Simulation summary

[SG4] C5GeSi5Sn (#6), P-on-Sn substitution, 1 in 4: N(E) within ~0.4 eV of E_F = 0.107 states/eV per atom
[DFT-PBEsol] Ag3Sr5 (#69), La-on-Sr substitution (4-fold site), 1 in 20: N(E) within ~0.4 eV of E_F = 0.765 states/eV per atom
[DFT (r2SCAN)] BaSi6 (Cmcm): N(E) within ~0.4 eV of E_F = 0.304 states/eV per atom
[hybrid DFT (HSE06)] Al2C (#194), neutral Al antisite on the C site, 54-atom cell: N(E) within ~0.4 eV of E_F = 0.126 states/eV per atom
[HSE06+D3(BJ)] MoSe8TaW2 (#8), Te-on-Se substitution (site 8 of 8), 6.25% Te (remark: doubtful: the cells may differ in a second way, such as a distortion that only some of them made, so their differences needn't come from the stated change): N(E) within ~0.4 eV of E_F = 0.124 states/eV per atom
[hybrid DFT (HSE06)] Mo2S3Se5Ta2 (#156), neutral Ta vacancy (next to 3 S and 3 Se), 36-atom cell: N(E) within ~0.4 eV of E_F = 0.237 states/eV per atom
[DFT (r2SCAN)] Ga3LaRu2 (#191), neutral La vacancy, 36-atom cell: N(E) within ~0.4 eV of E_F = 0.738 states/eV per atom
[DFT (r2SCAN)] InNSc2 (#166), neutral In interstitial, 28-atom cell: N(E) within ~0.4 eV of E_F = 0.405 states/eV per atom
[OFR2] AgBa2Pd3Sb4 (#115), neutral Ag interstitial, 30-atom cell: N(E) within ~0.4 eV of E_F = 0.419 states/eV per atom
[DFT-PBEsol] Co3FeNi3 (#176), neutral Co vacancy, 28-atom cell: N(E) within ~0.4 eV of E_F = 0.909 states/eV per atom, spin polarisation near the Fermi level = -47.19 %, total magnetization of the cell = 35.77 μB, maximum spin magnetic moment on a single atom = 2.718 μB
[DFT-PBEsol] LaAu5 (P6/mmm), Zn substituting for Au (6-fold site), 10% Zn: N(E) within ~0.4 eV of E_F = 0.580 states/eV per atom
[OFR2] AuInMg (#216), Sn-on-In substitution, 1 in 16 (remark: doubtful): N(E) within ~0.4 eV of E_F = 0.434 states/eV per atom
[DFT (r2SCAN)] BaCuSn (#194): N(E) within ~0.4 eV of E_F = 0.684 states/eV per atom
[DFT-PBEsol] Cu4Ge2Zr3 (#157), Li-on-Cu substitution (9-fold site), 1 in 12: N(E) within ~0.4 eV of E_F = 0.404 states/eV per atom
[DFT (r2SCAN)] Co2Cu3Ti3 (#189), Pd-on-Cu substitution, 1 in 9: N(E) within ~0.4 eV of E_F = 0.616 states/eV per atom
[SCAN+rVV10] Cu2Si (#129): N(E) within ~0.4 eV of E_F = 0.306 states/eV per atom
[hybrid DFT (HSE06)] SnTi3 (#221), Mo-on-Sn substitution, 1 in 8: N(E) within ~0.4 eV of E_F = 0.850 states/eV per atom
[optB88-vdW] AgSb5Sn4 (#139): N(E) within ~0.4 eV of E_F = 0.517 states/eV per atom
[DFT (LDA)] GaPtZr (#190): N(E) within ~0.4 eV of E_F = 0.415 states/eV per atom
[DFT (r2SCAN)] Ag8Al2PdZn (#99), middle pair: N(E) within ~0.4 eV of E_F = 0.283 states/eV per atom
[hybrid DFT (HSE06)] CuTiZr (#129), Ag-on-Ti substitution, 1 in 8: N(E) within ~0.4 eV of E_F = 0.620 states/eV per atom
[r²SCAN+D3(BJ)-ATM] CuPd9Zr2 (#123), Ti-on-Zr substitution, 1 in 4: N(E) within ~0.4 eV of E_F = 0.607 states/eV per atom
[DFT-PBEsol] Ga2B5N6As (Cm), neutral B vacancy (site 3 of 5), 42-atom cell: N(E) within ~0.4 eV of E_F = 0.113 states/eV per atom
[r²SCAN+SOC] L12 Pt3V: N(E) within ~0.4 eV of E_F = 0.886 states/eV per atom, maximum spin magnetic moment on a single atom = 1.686 μB, largest magnitude of the atomic orbital moment μ_L = 0.051 μB; vs experimental value: Pt3V (phase not stated): ordered moment 1 μB (for V, 1.7 K, atomically ordered)